PBE+D3(BJ) run on tantalum(IV) sulfide (TaS2), 2D sheet, two monolayers stacked with a 180° twist, sulfur above sulfur finished: density of electronic states g(E) within roughly 0.2 eV on either side of the Fermi level = 0.748 states/eV per atom, interlayer binding energy of the bilayer = 0.365 J m⁻²